DFT results

Q: What does r²SCAN+rVV10 give for the band of the O-H stretch of hydrogen-bonded OH bonded to Si (the 2nd highest in wavenumber of 3 such; one mode per cell) at the reacting site after the step O-H* + SiMe2(NMe2)2 → O-SiMe(NMe2)2* + CH4 on SiO2 (amorphous, surface OH: 4.1 nm⁻²) (computational cell 1.5 nm² in area) (remark: such values missed their lab check in r2SCAN+rVV10; one small patch, and a learned potential made the glass; the product may have lower forms)?
A: The harmonic frequency is 3360 cm⁻¹ and the harmonic band position after H → D exchange is 2451 cm⁻¹.